* Ra2ZnSb2 in Ibam, 121Sb Mössbauer spectroscopy: r2SCAN+rVV10 chemical isomer shift of antimony with respect to InSb 0.95 mm/s, Sb Mössbauer quadrupole coupling constant e²qQ 6.22 mm/s, principal EFG component Vzz at the Sb site -14.2 ×10²¹ V/m², quadrupole asymmetry parameter for antimony 0.09
* LiMg2ReN4 in Pmn2_1: r2SCAN+SOC magnitude of the valence-band spin splitting 0.00 meV, CB spin splitting 0.00 meV, conduction-band spin-splitting coefficient α 0.09 eV Å